DFT results

compound, symmetry, case, method, remark, result
BiIn3Te4, I4/mmm, "neutral Bi antisite on the In site (site 2 of 2), 32-site supercell", DFT-LDA, -, density of states within about 0.4 eV of the Fermi energy 0.466 states/eV per atom
Ir2Ni4In2C, P4/mmm, -, GGA-PBEsol, "doubtful: the average over energy may be far from the value at the Fermi level itself, and can even change the other way", density of states within about 0.4 eV of the Fermi energy 0.533 states/eV per atom
Sc5Se4, I4/m, "P dopant on a Se site, 1 out of 12", GGA-PBEsol, -, density of states within about 0.4 eV of the Fermi energy 0.791 states/eV per atom
cubic perovskite BaNbO3, Pm-3m, -, WC, -, density of states within about 0.4 eV of the Fermi energy 0.247 states/eV per atom
NbPd14Ag, P4/mmm, -, GGA-PBEsol, -, density of states within about 0.4 eV of the Fermi energy 1.112 states/eV per atom
Mo5RuPtAl, Pmm2, "Pd substituting for Pt, 1 in 4", r2SCAN meta-GGA, -, density of states within about 0.4 eV of the Fermi energy 0.584 states/eV per atom
Y2TeS, P63/mmc, -, HSE06 hybrid DFT, -, density of states within about 0.4 eV of the Fermi energy 0.269 states/eV per atom
Ca4Cu, Cc, "Zn dopant on a Cu site, 1 out of 6", r2SCAN meta-GGA, -, density of states within about 0.4 eV of the Fermi energy 0.880 states/eV per atom
L12 MnPt3, Pm-3m, "Li substituting for Pt, 1 in 24", r2SCAN meta-GGA, -, density of states within about 0.4 eV of the Fermi energy 0.642 states/eV per atom; spin polarization near EF 14.11 %; M_tot per cell 35.13 μB; maximum local spin moment 3.990 μB
zeta-Fe2N-type ditungsten carbide, -, "Mo dopant on a W site, 1 out of 16", TM, -, density of states within about 0.4 eV of the Fermi energy 0.483 states/eV per atom
CSnTi3, Pm-3m, -, GGA-PBEsol, -, density of states within about 0.4 eV of the Fermi energy 1.123 states/eV per atom; polycrystalline shear modulus in the Voigt-Reuss-Hill approximation 43.04 GPa; Young's modulus (Voigt–Reuss–Hill average) 118.6 GPa; c11 218.0 GPa; c12 134.2 GPa; c44 43.81 GPa
CCoGd, P42/mmc, -, HSE06 hybrid DFT, -, density of states within about 0.4 eV of the Fermi energy 0.226 states/eV per atom; spin polarization near EF 11.38 %; maximum local spin moment 6.954 μB
Al2Au3, Pnma, -, r²SCAN+SOC, -, density of states within about 0.4 eV of the Fermi energy 0.221 states/eV per atom
ordered Si0.5Ge0.125Sn0.375, Pmm2, "Co dopant on a Si site (site 3 of 3), 1 out of 16", HSE06 hybrid DFT, -, density of states within about 0.4 eV of the Fermi energy 0.121 states/eV per atom
AgBaInMg2, I4mm, -, r2SCAN meta-GGA, -, density of states within about 0.4 eV of the Fermi energy 0.682 states/eV per atom
Ag3Y4Zn, P4/mmm, "Sn dopant on a Zn site, 1 out of 4", r2SCAN meta-GGA, -, density of states within about 0.4 eV of the Fermi energy 0.714 states/eV per atom
BiLa2S, R-3m, "Se dopant on a S site, with 25% selenium", HSE06 hybrid DFT, -, density of states within about 0.4 eV of the Fermi energy 0.374 states/eV per atom
MoSe4Ti, Cm, -, vdW-DF-cx, -, density of states within about 0.4 eV of the Fermi energy 0.625 states/eV per atom
CNbSnTi, P-6m2, "neutral Sn vacancy (next to 6 Sn and 6 Ti), 32-site supercell", GGA-PBEsol, -, density of states within about 0.4 eV of the Fermi energy 0.591 states/eV per atom
IrNi7GeSi7, Pm, "Mn substituting for Ni (site 3 of 7), 7.14% Mn", r2SCAN meta-GGA, -, density of states within about 0.4 eV of the Fermi energy 0.295 states/eV per atom; spin polarization near EF -9.65 %; M_tot per cell 2.199 μB; maximum local spin moment 2.222 μB
AgPt2Te3, P-3m1, "neutral Pt interstitial, 36-site supercell", r²SCAN+SOC, "doubtful: the average over energy may be far from the value at the Fermi level itself, and can even change the other way", density of states within about 0.4 eV of the Fermi energy 0.284 states/eV per atom
Al5As3InN3, Cm, "neutral As vacancy (site 1 of 3), 36-site supercell", GGA-PBEsol, -, density of states within about 0.4 eV of the Fermi energy 0.105 states/eV per atom
Ag4Ba2BiSn3, P-4m2, "neutral Bi antisite on the Ag site (site 2 of 3), 30-site supercell", GGA-PBEsol, -, density of states within about 0.4 eV of the Fermi energy 0.402 states/eV per atom
BiPdPt8Sc2, I4/mmm, dopants on mutually distant sites, optB86b-vdW, -, density of states within about 0.4 eV of the Fermi energy 0.527 states/eV per atom